crystal; space group; system; functional; result; experiment
InGa3Al2N6; Cm; -; HSE06; "ρ 5.477 g/cc; average distance from each atom to its closest neighbor 1.926 angstrom; a 16.68 angstrom; unit-cell edge length b 3.202 angstrom; cell parameter along the c axis 5.565 angstrom; cell angle beta (conventional cell) 109.5 deg"; -
Bi4As2Se3S; Cm; -; r²SCAN; "ρ 7.371 g/cc; average distance from each atom to its closest neighbor 2.632 angstrom; a 11.18 angstrom; unit-cell edge length b 4.142 angstrom; cell parameter along the c axis 13.24 angstrom; cell angle beta (conventional cell) 112.7 deg"; -
Pd2AgZn; Fm-3m; -; r²SCAN; "ρ 10.65 g/cc; average distance from each atom to its closest neighbor 2.694 angstrom; a 6.222 angstrom; mean bond length between the Zn site and its 8 nearest neighbours 2.694 angstrom"; -
Ti3Mo5; P-4m2; -; r²SCAN; "ρ 8.238 g/cc; average distance from each atom to its closest neighbor 2.722 angstrom; a 4.457 angstrom; cell parameter along the c axis 6.324 angstrom; mean bond length between the Ti site and its 8 nearest neighbours 2.739 angstrom"; -
BaSrCu2As2; P-3m1; -; r²SCAN; "ρ 5.868 g/cc; average distance from each atom to its closest neighbor 2.761 angstrom; a 4.290 angstrom; cell parameter along the c axis 8.910 angstrom; mean bond length between the Cu site and its 3 nearest neighbours 2.477 angstrom"; -
NaClF2; R-3m; -; r²SCAN; "ρ 2.388 g/cc; average distance from each atom to its closest neighbor 1.997 angstrom; a 3.684 angstrom; cell parameter along the c axis 17.12 angstrom; mean bond length between the Na site and its 6 nearest neighbours 2.337 angstrom"; -
Ag3In2GaO6; C2/m; -; r²SCAN; "ρ 7.199 g/cc; average distance from each atom to its closest neighbor 2.060 angstrom; a 5.521 angstrom; unit-cell edge length b 9.571 angstrom; cell parameter along the c axis 6.544 angstrom; cell angle beta (conventional cell) 106.4 deg"; -
PF3; Ama2; -; HSE06+D3; "ρ 1.999 g/cc; average distance from each atom to its closest neighbor 1.576 angstrom; a 8.022 angstrom; unit-cell edge length b 8.093 angstrom; cell parameter along the c axis 4.502 angstrom; mean bond length between the P site and its 3 nearest neighbours 1.576 angstrom"; -
Rh3Al5; Cmm2; -; r²SCAN; "ρ 6.515 g/cc; average distance from each atom to its closest neighbor 2.528 angstrom; a 5.783 angstrom; unit-cell edge length b 7.170 angstrom; cell parameter along the c axis 5.454 angstrom; mean bond length between the Rh site and its 12 nearest neighbours 2.733 angstrom"; -
SrNiLiGa; R3m; -; r²SCAN; "ρ 4.442 g/cc; average distance from each atom to its closest neighbor 2.615 angstrom; a 4.266 angstrom; cell parameter along the c axis 15.86 angstrom; mean bond length between the Li site and its 6 nearest neighbours 2.570 angstrom"; -
Ta3NbW2Mo2; I4mm; -; r²SCAN; "ρ 14.85 g/cc; average distance from each atom to its closest neighbor 2.785 angstrom; a 4.553 angstrom; cell parameter along the c axis 12.89 angstrom; mean Ta–neighbor distance (8 nearest neighbors) 2.790 angstrom; mean Nb–neighbor distance (8 nearest neighbors) 2.789 angstrom"; -
Na2PbGeTe4; I-42m; -; r²SCAN; "ρ 5.507 g/cc; average distance from each atom to its closest neighbor 2.855 angstrom; a 8.039 angstrom; cell parameter along the c axis 7.804 angstrom; mean nearest-neighbour distance of Te 2.608 angstrom"; -
Ti2Si3; P63/mmc; -; r²SCAN; "ρ 3.609 g/cc; average distance from each atom to its closest neighbor 2.491 angstrom; a 3.594 angstrom; cell parameter along the c axis 14.81 angstrom; mean bond length between the Ti site and its 8 nearest neighbours 2.674 angstrom"; -
Sc2Rh2Zn; Immm; -; r²SCAN; "ρ 6.946 g/cc; average distance from each atom to its closest neighbor 2.593 angstrom; a 4.051 angstrom; unit-cell edge length b 5.662 angstrom; cell parameter along the c axis 7.527 angstrom; mean bond length between the Rh site and its 10 nearest neighbours 2.755 angstrom"; -
MgYZnGa; F-43m; -; r²SCAN; "ρ 5.163 g/cc; average distance from each atom to its closest neighbor 2.960 angstrom; a 6.836 angstrom; mean bond length between the Zn site and its 8 nearest neighbours 2.960 angstrom"; -
LiCdIrH6; F-43m; -; HSE06; "ρ 6.767 g/cc; average distance from each atom to its closest neighbor 1.820 angstrom; a 6.781 angstrom; mean bond length between the Li site and its 12 nearest neighbours 2.398 angstrom"; -
ZrTaC; R3m; -; r²SCAN; "ρ 10.20 g/cc; average distance from each atom to its closest neighbor 2.213 angstrom; a 3.222 angstrom; cell parameter along the c axis 15.43 angstrom; mean bond length between the Zr site and its 3 nearest neighbours 2.303 angstrom"; -
SnPbSi; Imm2; -; r²SCAN; "ρ 6.234 g/cc; average distance from each atom to its closest neighbor 2.677 angstrom; a 4.354 angstrom; unit-cell edge length b 4.471 angstrom; cell parameter along the c axis 19.37 angstrom; mean bond length between the Pb site and its 4 nearest neighbours 2.824 angstrom"; -
SrAuO2; R-3m; -; r²SCAN; "ρ 6.609 g/cc; average distance from each atom to its closest neighbor 2.061 angstrom; mean Sr–neighbor distance (6 nearest neighbors) 2.507 angstrom"; -
PtAs2O2; R-3m; 3 GPa; r²SCAN+rVV10; "ρ 8.116 g/cc; average distance from each atom to its closest neighbor 2.177 angstrom; first-shell ⟨d⟩ at the As site 2.422 angstrom"; -
aluminum monotelluride (AlTe); Fm-3m; -1.5% [001] uniaxial strain; r²SCAN; "ρ 5.195 g/cc; average distance from each atom to its closest neighbor 2.877 angstrom; distance from aluminum to the closest atom in its first coordination shell 2.877 angstrom; d_max from Al to its first coordination shell 2.930 angstrom; average transverse strain 0.338 %"; -
Pb3CGe2; I-4m2; -; r²SCAN; "ρ 7.924 g/cc; average distance from each atom to its closest neighbor 2.563 angstrom; a 4.225 angstrom; cell parameter along the c axis 18.29 angstrom; first-shell ⟨d⟩ at the Pb site 2.563 angstrom"; -
HfTiLi; P4/nmm; -; r²SCAN; "ρ 6.449 g/cc; average distance from each atom to its closest neighbor 2.819 angstrom; a 3.368 angstrom; cell parameter along the c axis 10.59 angstrom; mean bond length between the Li site and its 14 nearest neighbours 3.252 angstrom"; -
Hg2STe; I-42d; -; r²SCAN; "ρ 7.627 g/cc; average distance from each atom to its closest neighbor 2.652 angstrom; a 6.256 angstrom; cell parameter along the c axis 12.48 angstrom; mean bond length between the Hg site and its 4 nearest neighbours 2.712 angstrom"; -
Cd5STe2Se2; P1; -; HSE06; "ρ 5.469 g/cc; average distance from each atom to its closest neighbor 2.647 angstrom; a 6.260 angstrom; unit-cell edge length b 7.660 angstrom; cell parameter along the c axis 7.656 angstrom; mean Te–neighbor distance (4 nearest neighbors) 2.823 angstrom"; -
Rb2SnH6; Fm-3m; -; r²SCAN; "ρ 3.145 g/cc; average distance from each atom to its closest neighbor 2.129 angstrom; a 8.548 angstrom; mean bond length between the Rb site and its 12 nearest neighbours 3.034 angstrom"; -
c-zirconium(IV) nitride; -; ε_biax = +1% in the (110) plane; HSE06; "ρ 7.066 g/cc; average distance from each atom to its closest neighbor 2.199 angstrom; distance from nitrogen to the closest atom in its first coordination shell 2.199 angstrom; d_max from N to its first coordination shell 2.675 angstrom; strain perpendicular to the (110) plane -0.640 %"; unstrained Zr3N4 (cubic (c-Zr3N4), I-43d): density 7.15 g/cm³
MgZnCdSe3; P21; -; PBEsol; "ρ 4.777 g/cc; average distance from each atom to its closest neighbor 2.494 angstrom; a 7.208 angstrom; unit-cell edge length b 6.779 angstrom; cell parameter along the c axis 7.211 angstrom; cell angle beta (conventional cell) 120.0 deg"; -
2H-germanium carbide; -; -; r²SCAN; "ρ 5.892 g/cc; average distance from each atom to its closest neighbor 1.976 angstrom; mean Ge–neighbor distance (4 nearest neighbors) 1.979 angstrom; mean C–neighbor distance (4 nearest neighbors) 1.979 angstrom"; -
BaPt3Ga2; P6/mmm; -; r²SCAN; "ρ 12.50 g/cc; average distance from each atom to its closest neighbor 2.717 angstrom; a 5.760 angstrom; cell parameter along the c axis 3.985 angstrom; mean bond length between the Ga site and its 6 nearest neighbours 2.595 angstrom"; -
WZn7; Fm-3m; -; r²SCAN; "ρ 9.347 g/cc; average distance from each atom to its closest neighbor 2.721 angstrom; a 7.696 angstrom; mean bond length between the W site and its 12 nearest neighbours 2.721 angstrom"; -
RuRh4Al5; P4/m; -; r²SCAN; "ρ 8.161 g/cc; average distance from each atom to its closest neighbor 2.558 angstrom; a 6.645 angstrom; cell parameter along the c axis 2.984 angstrom; mean bond length between the Ru site and its 8 nearest neighbours 2.548 angstrom"; -